{"formula": "the product complex of the gas-phase ligand exchange Rh(hfac)(CO)2 + BH3 → RhH(CO)2 + BH2OC(CF3)(CHC(CF3)(O))", "case": "singlet; hfac: hexafluoroacetylacetonate", "xc": "ωB97X-D3(BJ)", "d(Rh–O) for the bond broken by the reaction [angstrom]": 2.91, "MBO of the Rh–O bond that breaks in the reaction": 0.09, "d(B–H) for the bond broken by the reaction [angstrom]": 4.99, "MBO of the B–H bond that breaks in the reaction": 0.00, "distance between the Rh and H atoms that become bonded in the reaction [angstrom]": 1.57, "Mayer bond order of the new Rh–H bond made by the reaction": 0.85}